Pb3HgSSe3 [Cm, monoclinic] was studied in LDA, where its reciprocal of the direction-averaged inverse hole effective mass equals 0.311 mₑ, its VRH shear modulus G equals 16.93 GPa, its isotropic Young's modulus in the Voigt–Reuss–Hill (VRH) scheme equals 43.02 GPa, its Poisson's ratio (Hill) equals 0.271 and its polycrystalline longitudinal elastic wave velocity v_l equals 2.498 km/s. KLaSn2O6 [P4/mmm] (+1.2% uniaxial strain along [100]) was studied in PBEsol (remark: doubtful), where its reciprocal of the direction-averaged inverse hole effective mass equals 1.963 mₑ. Within PBEsol, Si2CN4 [Aea2, orthorhombic] (+1% [010] uniaxial strain) (remark: doubtful) is found to have a reciprocal of the direction-averaged inverse hole effective mass of 2.103 mₑ. LiCN (lithium cyanide) [Pnma, orthorhombic] (sheared by +3.6% between the [001] and [010] axes) was studied in r2SCAN (remark: doubtful: two programs disagree under PBEsol), where its reciprocal of the direction-averaged inverse hole effective mass equals 6.512 mₑ. BaSi7P10 [P1, triclinic] ((001) in-plane biaxial strain of -0.8%) was studied in r2SCAN, where its reciprocal of the direction-averaged inverse hole effective mass equals 1.170 mₑ, its strain energy E_s equals 1.297 meV per atom and its average in-plane stress (tensile positive) equals -1.213 GPa. Within mTASK, Lu2SSe2 [Immm] (+2% uniaxial strain along [001]) is found to have a reciprocal of the direction-averaged inverse hole effective mass of 0.443 mₑ. Within TASK, LiNbO3-type zinc metagermanate (pressurized to 4.5 GPa) is found to have a reciprocal of the direction-averaged inverse hole effective mass of 2.305 mₑ. Sn4Hg2S3Te3 [Pm, monoclinic] (pressurized to 4 GPa) was studied in r2SCAN, where its reciprocal of the direction-averaged inverse hole effective mass equals 1.253 mₑ.